Crystal, Symmetry, Functional, Formation energy from the elements [eV/atom]
AlGaS₂, Cm, r²SCAN+D3(BJ), -0.93